Calculated properties

Crystal & Symmetry & Theory & Result \\
\hline
Na$_3$PO$_4$ & No. 121 & r2SCAN & static permittivity 4.8 \\
InGa2B2As5 & R3m & SCAN+rVV10 & volume 19.9 Å³/atom \\
SrAuSi2P3 & P21/m & PBEsol & bulk modulus 44 GPa \\
Hf$_2$PtNi & No. 38 & r2SCAN & volume 17.5 Å³/atom \\